Calculations on tetragonal CaIn2Sb in P4/mmm, #123 with r2SCAN yield a theoretical energy gap of 0.00 eV.